1. Si6C in I-4m2, No. 119: r2SCAN+SOC density of states within about 0.4 eV of the Fermi level 0.036 states/eV per atom
2. Ag6InGa8 in R-3, No. 148, neutral Ga-on-Ag antisite defect, 30 atoms/cell: HISS density of states within about 0.4 eV of the Fermi level 0.235 states/eV per atom
3. Ca2Ru2O7 in I41/amd, No. 141: DFT (r2SCAN) density of states within about 0.4 eV of the Fermi level 0.645 states/eV per atom
4. MnAl in Pm-3m, Ir substituting for Mn, 1 in 16: mBEEF density of states within about 0.4 eV of the Fermi level 0.611 states/eV per atom, spin polarisation near the Fermi level -25.07 %, net spin moment of the cell 43.78 μB, largest spin moment on one atom 3.069 μB
5. Mg2Rh5ZnB2 in P4/mbm, No. 127: DFT (PBEsol) density of states within about 0.4 eV of the Fermi level 0.344 states/eV per atom
6. Ca6RhPt in Amm2, neutral Ca vacancy (site 2 of 4), 24-atom cell: r2SCAN+SOC density of states within about 0.4 eV of the Fermi level 0.559 states/eV per atom
7. SnPtTa4S12 in P-1, No. 2: AM05 density of states within about 0.4 eV of the Fermi level 0.222 states/eV per atom
8. ZrAlMoN3 in I4mm, No. 107, S replacing N (next to 4 Al, 1 Mo and 1 Zr), 6.67% S-doped: DFT (PBEsol) density of states within about 0.4 eV of the Fermi level 0.384 states/eV per atom
9. ScNi2P2 in I4/mmm, neutral Sc-on-Ni antisite, 25-atom cell: DFT (r2SCAN) density of states within about 0.4 eV of the Fermi level 0.377 states/eV per atom
10. HfMn3Pt12 in P4/mmm, No. 123: r2SCAN+rVV10 density of states within about 0.4 eV of the Fermi level 0.638 states/eV per atom, spin polarisation near the Fermi level 17.60 %, largest spin moment on one atom 4.180 μB
11. FrK2CrO4 in I-42m: DFT (PBEsol) density of states within about 0.4 eV of the Fermi level 0.343 states/eV per atom, spin polarisation near the Fermi level 98.56 %, largest spin moment on one atom 0.762 μB
12. CeNi2Ge2 in I4/mmm, No. 139: OFR2 density of states within about 0.4 eV of the Fermi level 1.458 states/eV per atom, spin polarisation near the Fermi level 36.42 %, largest spin moment on one atom 0.593 μB
13. La3Sn4Bi in I4/mcm, No. 140: r2SCAN+SOC density of states within about 0.4 eV of the Fermi level 0.541 states/eV per atom
14. Al in I4/mmm: hybrid DFT (HSE06) density of states within about 0.4 eV of the Fermi level 0.342 states/eV per atom
15. RuCoAl2 in Pmm2, neutral Ru-on-Co antisite (next to 8 Al, 4 Co and 2 Ru), 24-atom cell: hybrid DFT (HSE06) density of states within about 0.4 eV of the Fermi level 0.344 states/eV per atom
16. HfTiAsP in P63mc, No. 186, neutral vacancy on the Ti sublattice, 32 atoms/cell: HLE17 density of states within about 0.4 eV of the Fermi level 0.499 states/eV per atom
17. Ba5Pd2Bi in Fmmm, No. 69, neutral Bi-on-Pd antisite defect, 32 atoms/cell: hybrid DFT (HSE06) density of states within about 0.4 eV of the Fermi level 0.650 states/eV per atom
18. PtCu3 in Pm-3m, No. 221, Mo replacing Pt, on 1 of 8 sublattice sites: hybrid DFT (HSE06) density of states within about 0.4 eV of the Fermi level 0.335 states/eV per atom
19. Ag9Ge2O8I in C2/m, No. 12: DFT-LDA density of states within about 0.4 eV of the Fermi level 0.310 states/eV per atom
20. Au3In4 in C2/m, No. 12, neutral Au interstitial, 28 atoms/cell: DFT (PBEsol) density of states within about 0.4 eV of the Fermi level 0.337 states/eV per atom
21. WP2 in Cmc21, Sc substituting for W, 1 in 12: r2SCAN+rVV10 density of states within about 0.4 eV of the Fermi level 0.210 states/eV per atom
22. rock-salt ScSe in Fm-3m, Bi substituting for Sc, 1 in 16: hybrid DFT (HSE06) density of states within about 0.4 eV of the Fermi level 0.544 states/eV per atom
23. Nb2VMo in F-43m, No. 216: DFT (r2SCAN) density of states within about 0.4 eV of the Fermi level 1.168 states/eV per atom
24. FeSi-type PdAl, As replacing Pd, on 1 of 16 sublattice sites: hybrid DFT (HSE06) density of states within about 0.4 eV of the Fermi level 0.182 states/eV per atom
25. TiCuAl5 in R3m, V substituting for Ti, 1 in 4: r2SCAN-L density of states within about 0.4 eV of the Fermi level 0.580 states/eV per atom
26. LaCu7O12 in Im-3, No. 204, neutral vacancy on the O sublattice, 40 atoms/cell: DFT (r2SCAN) density of states within about 0.4 eV of the Fermi level 0.409 states/eV per atom
27. Ca2AgAl7 in C222, No. 21, Cd replacing Al (site 4 of 5), on 1 of 21 sublattice sites: DFT (PBEsol) density of states within about 0.4 eV of the Fermi level 0.290 states/eV per atom
28. PtAu3In2 in C2/m, No. 12: DFT (r2SCAN) density of states within about 0.4 eV of the Fermi level 0.304 states/eV per atom
29. Co2AlSi2 in P-3m1, No. 164, Mg replacing Si, 8.33% Mg-doped: hybrid DFT (HSE06) density of states within about 0.4 eV of the Fermi level 0.293 states/eV per atom
30. 9R-BaRuO3, Sb replacing Ru (site 1 of 2), on 1 of 6 sublattice sites: DFT (r2SCAN) density of states within about 0.4 eV of the Fermi level 0.517 states/eV per atom
31. Ca2ZrPd9 in P4/mmm, No. 123, neutral vacancy on the Pd sublattice (site 3 of 4), 24 atoms/cell: DFT (PBEsol) density of states within about 0.4 eV of the Fermi level 0.617 states/eV per atom
32. SrPt2Cd4 in P42/mnm, No. 136, neutral Sr-on-Pt antisite defect, 28 atoms/cell: DFT (PBEsol) density of states within about 0.4 eV of the Fermi level 0.380 states/eV per atom